At the r²SCAN+rVV10 level, an SnS-type monolayer of SnSiSeTe (Si and Se above, Sn and Te below) (uniform polarization reversal at fixed lattice, s is the path length over all atoms) (remark: not checked against measurements) shows a polar displacement of the metals along the armchair axis at s = 1.87 Å of -0.49 Å, a polar displacement of the metals along the armchair axis at s = 2.13 Å of -0.60 Å and a polar displacement of the metals along the armchair axis at s = 2.4 Å of -0.67 Å.